Calculated properties

The (010) surface of ZnIn2SnN4 (Pmn21) was studied in r2SCAN+rVV10, where its surface energy equals 1.7 J/m2.
Within r2SCAN, a (21-30)-oriented surface of Sn3W2O9 (P6_3/m, #176) is found to have a surface energy of 0.4 J/m2.
Within r2SCAN, a (010)-oriented surface of Zn2SiS2 (Imm2, #44) is found to have a surface energy of 0.5 J/m2.
A (0001)-oriented surface of SrAgAs (P6_3/mmc, #194) was studied in r2SCAN+rVV10, where its surface energy equals 1.1 J/m2.
Within r2SCAN, the (12-1) surface of MnCoSi4 (C2/m) (no spin) is found to have a surface energy of 2.0 J/m2.
A (0001)-oriented surface of Hf2AuC (P6_3/mmc, #194) was studied in r2SCAN, where its surface energy equals 1.7 J/m2.
Within r2SCAN, a (031)-oriented surface of HgTa3O7F3 (Amm2, #38) (remark: perhaps lowered by a distortion) is found to have a surface energy of 0.8 J/m2.
A (001)-oriented surface of TmS2 (P4/nmm, #129) was studied in r2SCAN+rVV10, where its surface energy equals 0.8 J/m2.
Within r2SCAN, the (101) surface of Zn2Si5O12 (P21) is found to have a surface energy of 1.0 J/m2.
A (211)-oriented surface of Ta2WRu (Fm-3m, #225) was studied in r2SCAN, where its surface energy equals 3.3 J/m2.
Within r2SCAN+rVV10, a (20-1)-oriented surface of Y2Ge2O7 (C2/m, #12) is found to have a surface energy of 1.2 J/m2.
A (110)-oriented surface of Cd7SiAs6 (P2_13, #198) was studied in r2SCAN+rVV10 (remark: perhaps lowered by a distortion), where its surface energy equals 0.6 J/m2.
The (01-12) surface of Sr2Bi2ZnTi3O12 (R3) was studied in r2SCAN, where its surface energy equals 1.0 J/m2.
A (010)-oriented surface of lepidocrocite-type VO(OH) (Cmc2_1, #36) was studied in r2SCAN+rVV10, where its surface energy equals 0.5 J/m2.
A (11-1)-oriented surface of Rb2CdZn2GeTe6 (C2/c, #15) was studied in r2SCAN, where its surface energy equals 0.2 J/m2.
Within PBEsol, the (10-10) surface of MgHfO2 (P63/mmc) is found to have a surface energy of 1.6 J/m2.
Within r2SCAN, a (001)-oriented surface of Cs3AgMgSe2I2 (I-4m2, #119) is found to have a surface energy of 0.2 J/m2.
A (10-10)-oriented surface of Zr2S (P6_3/mmc, #194) was studied in r2SCAN, where its surface energy equals 1.7 J/m2.
A (114)-oriented surface of LuCuAl4 (I4/mmm, #139) was studied in r2SCAN, where its surface energy equals 1.3 J/m2.
Within r2SCAN, a (20-21)-oriented surface of DyCuIn (P-62m, #189) is found to have a surface energy of 1.3 J/m2.
A (001)-oriented surface of PbAs2Po4 (C2/m, #12) was studied in r2SCAN+rVV10, where its surface energy equals 0.3 J/m2.
Within r2SCAN, a (01-12)-oriented surface of TmGeO (R-3m, #166) is found to have a surface energy of 1.1 J/m2.
Within r2SCAN+U, a (10-1)-oriented surface of Mg3VO4 (P2/c, #13) is found to have a surface energy of 1.2 J/m2.
The (0001) surface of Sb3Te2 (R-3m) was studied in r2SCAN+rVV10, where its surface energy equals 0.3 J/m2.
The (101) surface of Ga4SiTe4 (I-4) was studied in r2SCAN, where its surface energy equals 0.5 J/m2.
Within r2SCAN+rVV10, a (010)-oriented surface of SnGeSe2 (P2_1/c, #14) is found to have a surface energy of 0.3 J/m2.
Within r2SCAN, a (112)-oriented surface of KNbO2F (P4/mmm, #123) is found to have a surface energy of 0.8 J/m2.
The (010) surface of KNaSb2Se4 (P-1) was studied in r2SCAN+rVV10, where its surface energy equals 0.2 J/m2.
Within r2SCAN, a (0001)-oriented surface of Ga3B19N16 (P-3m1, #164) is found to have a surface energy of 0.1 J/m2.
Within r2SCAN, a (301)-oriented surface of Co3PtAl4 (P4/mmm, #123) is found to have a surface energy of 2.2 J/m2.
A (015)-oriented surface of Sc6Ag5 (Immm, #71) was studied in r2SCAN, where its surface energy equals 1.3 J/m2.
Within r2SCAN+rVV10, the (10-2) surface of CsGeTe2 (P21/c) is found to have a surface energy of 0.2 J/m2.